the aqueous oxidation of the Si-B bond of SiH2(OH)-BH3⁻ (a cluster model of boron-doped silicon) by peracetic acid with HF (+3 explicit H2O, [preassociated etchant] = 1 M, one-step oxidation) was studied in r2SCAN-D4/SMD//B3LYP-D4 (remark: this method missed its lab check; the change with temperature is unreliable; another of the molecules may react from a side branch more easily), where its log10 of the Eyring rate constant per bond (s⁻¹) at 80 °C and 1 M preassociated etchant equals 4.8.

an extra Tl atom in amorphous Al2O3 (mean over cells' lowest sites) was studied in HSE06 on r2SCAN geometries (remark: not checked against measurements; a learned potential made the glass; charge or spin leaves the guest in some cells; an electronic state is unsure), where its (0/+1) defect level above the top of the valence band equals 4.89 eV.